Calculated properties

* ordered CsPbI0.75Cl2.25 (No. 6): DFT-PBEsol energy of mixing from CsPbI3 and CsPbCl3 in the Pnma structure 13.76 meV/atom